DFT results

Task: estimate the r²SCAN result for Nb3VO10 in P-4.
Answer: magnetic moment per atom 0.0 μB per atom

Q: What does r²SCAN give for MgPtTeO6 in P-31c?
A: The magnetic moment per atom is 0.0 μB per atom.